Simulation summary

Formula & Symmetry & Functional & Largest spin magnetic moment in an atom-centered sphere [μB] \\
\hline
Pu$_2$Cl$_8$F & P-1 & r²SCAN+rVV10 & 3.63 \\
CoPt$_6$Zn$_5$ & Immm & r2SCAN & 2.22 \\